| Crystal | Space group | System | Theory | Result |
|---|---|---|---|---|
| BaAlGaSe$_{4}$ | No. 40 | +3% uniaxial strain along [001] | PET-OMat-S+D3(BJ) (machine-learned potential) | cell volume per atom 28.9 Å³ per atom |
| NaInS$_{2}$ | No. 160 | - | PET-OMat-S (machine-learned potential) | polycrystalline shear modulus in the Voigt-Reuss-Hill approximation 19.29 GPa; isotropic Young's modulus in the Voigt–Reuss–Hill (VRH) scheme 50.77 GPa; single-crystal elastic constant C11 92.18 GPa; single-crystal elastic constant C12 36.42 GPa; single-crystal elastic constant C13 17.86 GPa; single-crystal elastic constant C33 88.00 GPa |